Computed values

| Compound | Symmetry | Theory | Remark | Formation energy [eV per atom] |
|---|---|---|---|---|
| Cu₂IrMg₄ | R3̄m, No. 166 | LDA | doubtful: it includes the strain energy of another functional's geometry | -0.15 |
| Ga₇W₄Ta₂B | C2, No. 5 | r2SCAN | - | 0.26 |
| Bi₂Ba₂S₅ | C2/m, No. 12 | r2SCAN+SOC | doubtful: it includes the strain energy of another functional's geometry | -1.23 |
| CuHf₂Ge₂ | C2/m, No. 12 | LDA | doubtful: it includes the strain energy of another functional's geometry | -0.62 |
| ZrFeNiPd3 | R3m | r2SCAN-L | doubtful: it includes the strain energy of another functional's geometry | -0.20 |
| Al₄In₄N₂As₅P | Cm, No. 8 | r2SCAN | - | -0.41 |
| SrKBrI₂ | Cmcm, No. 63 | SevenNet-l3i5+D3(BJ) (machine-learned potential) | - | -2.03 |
| Pd₈Ir | I4/mmm, No. 139 | SevenNet-0 (machine-learned potential) | - | 0.06 |
| Cu₄MnZr | F4̄3m, No. 216 | PBEsol | - | -0.03 |
| Cu₂Pd₅Sb | I4/mmm, No. 139 | SevenNet-0 (machine-learned potential) | doubtful: it relaxed to a cell whose proportions differ from the given one's by over 8% | -0.25 |
| Ni₃Pd₂Co₃ | P3m1, No. 156 | SevenNet-l3i5 (machine-learned potential) | - | 0.07 |
| InMn₈ | I4/mmm, No. 139 | MACE-MPA-0 (machine-learned potential) | - | 0.10 |
| Bi₄Sb₂Se₉ | P1̄, No. 2 | rev-vdW-DF2 | - | -0.35 |
| BaSr | Fd-3m | HSE06 | doubtful: it includes the strain energy of another functional's geometry | 0.02 |
| CdAg₄Ge₂S₇ | Cc, No. 9 | HSE06 | - | -0.40 |
| TaTiSe₄ | C2/m, No. 12 | r2SCAN | doubtful: it includes the strain energy of another functional's geometry | -0.85 |
| Ag₃Y₂LaMg₃ | Amm2, No. 38 | PET-OMat-S (machine-learned potential) | - | -0.28 |
| BiLaCa₂O₆ | R3̄, No. 148 | r2SCAN+rVV10 | - | -2.63 |
| In₂Hf₅ | C2/m, No. 12 | MACE-MPA-0 (machine-learned potential) | - | -0.11 |
| ReWS₂Se₂ | Cm, No. 8 | PET-MAD-S 1.6 (machine-learned potential) | doubtful: it includes the strain energy of another functional's geometry | -0.53 |
| HgCd₄S₄Te | Cm, No. 8 | HSE06 | - | -0.64 |
| W₃Ta₂ | R3̄m, No. 166 | PET-OMat-S (machine-learned potential) | - | -0.10 |
| ordered MgSb₀.₅As₁.₅ | Cmc2₁, No. 36 | PET-MAD-S 1.6+D3(BJ) (machine-learned potential) | - | -0.32 |
| Mo₂W₂Nb₃ | R3̄m, No. 166 | HSE06 | doubtful: it includes the strain energy of another functional's geometry | -0.09 |